Calculated properties

homogeneous gas reaction in which Ir(CH2CHCH2)(CO)3 and AlCl3 swap ligands to yield IrCl(CO)3 and Al(CH2CHCH2)Cl2 | ωB97M-V//ωB97X-D3(BJ) (remark: not checked against measurements) | heat of reaction ΔH at 298 K: 77.1 kJ mol⁻¹ | ΔG<sub>rxn</sub> (100 °C, 1 bar): 64.8 kJ mol⁻¹ | ΔG<sub>rxn</sub> (200 °C, 1 bar): 61.6 kJ mol⁻¹ | ΔG<sub>rxn</sub> (300 °C, 1 bar): 58.5 kJ mol⁻¹ | ΔG<sub>rxn</sub> (400 °C, 1 bar): 55.3 kJ mol⁻¹
Ta<sub>6</sub>S (P-1), structure optimized with r2SCAN, axes chosen so that b > c > a | r²SCAN | average Fermi velocity: 2.52 ×10⁵ m/s
densified amorphous SiO2, one H2O molecule | rev-vdW-DF2 on r2SCAN+rVV10 geometries (remark: not checked against measurements; the glass is a bond-switching model) | median lowest-site insertion energy E<sub>ins</sub> (5 cells, free-gas reference, negative = bound): -0.49 eV
an O vacancy near the interface of amorphous HfO2 on amorphous InGaZn4O7, 2.9 Å into the amorphous InGaZn4O7 from interface 2, total charge +2, reaction: H in the O vacancy + H on a nearby anion → the vacancy + H2 | HISS (remark: one path at one site in one model; not checked against measurements) | E<sub>a</sub>,rev: 0.13 eV
anatase-type TiO<sub>2</sub>, (112) epilayer, biaxial strain -3%, SG C2/c, parent anatase axes, a ≤ b | PBEsol on r2SCAN+rVV10 geometries (remark: this method missed its lab check) | optical dielectric constant along the a axis: 6.89 | clamped-ion permittivity along the b axis: 6.89 | ε<sub>∞</sub> (E ∥ c): 6.28
isolated system of one neutral rubidium atom and one neutral niobium atom, collision treated classically, repulsive wall only, lowest state found, as a function of relative translational energy | scalar-relativistic r2SCAN (remark: not checked against measurements) | MTCS at 100 eV: 5.00 Å² | MTCS at 300 eV: 3.09 Å² | MTCS at 1000 eV: 1.63 Å² | MTCS at 3000 eV: 0.846 Å²
hydroxylated wurtzite ZnO(0001) (5.6 bridging OH/nm²), surface Zn atom (bonded to 4 O; 1.4 Å below the surface's top heavy atom; one of 6 alike) | HSE06 ΔSCF on r2SCAN+rVV10 geometries (remark: the slab has an unscreened polarization field; its calibration, in a metal, may not carry over) | Zn 2p3/2 binding energy (referenced to the vacuum level, calibrated to one measured line): 1024.45 eV
isolated system of one neutral arsenic atom and one neutral technetium atom, energetically most favorable electronic state identified | scalar-relativistic r2SCAN | energy gap between the two lowest electronic configurations found at 1.6 Å: 0.42 eV | energy gap between the two lowest electronic configurations found at 1.8 Å: 0.01 eV | energy gap between the two lowest electronic configurations found at 2 Å: 0.09 eV | energy gap between the two lowest electronic configurations found at 2.2 Å: 0.30 eV